{"formula": "low-density amorphous InGaZnO4 (5.24 g/cm³)", "case": "O atom (bonded to 3 In and 1 Zn; 3.27 Å from the defect) at an O vacancy holding one H (charge -1; as H on metal; the missing O was bonded to 2 In and 1 Ga; nearest metals Ga at 1.8 Å, In at 2.2 Å, In at 2.5 Å, Ga at 3.2 Å and In at 3.5 Å)", "xc": "HSE06 on r²SCAN geometries", "remark": "such values missed their lab check; a learned potential made the glass; metals trap two of the electrons, and in HSE06 such forms are almost never as stable as charge +1; includes a lasting rearrangement of the glass", "oxygen-17 quadrupolar coupling C_Q [MHz]": -0.92}
{"formula": "amorphous indium gallium zinc oxide with an atomic ratio of In:Ga:Zn = 2:1:2", "case": "O atom (bonded to 2 In, 1 Ga and 1 Zn; 3.00 Å from the defect) at interstitial H (charge -1; as a hydroxyl; nearest metals Ga at 2.3 Å, In at 2.4 Å, Zn at 2.7 Å, In at 2.7 Å and Zn at 2.8 Å)", "xc": "DFT-r2SCAN", "remark": "such values missed their lab check; a learned potential made the glass; it may ionize in a larger cell; metals trap two of the electrons, and in HSE06 such forms are almost never as stable as charge +1", "oxygen-17 quadrupolar coupling C_Q [MHz]": -1.91, "quadrupolar asymmetry parameter η_Q": 0.85}